First-principles data

B2 LaZn (110), 5.3 Å film by r2SCAN -> work function 2.9 eV
Ti₃SnS₈, bismuth atom occupying a titanium lattice site in a sheet, 1 in 9 by PBE -> work function 6.3 eV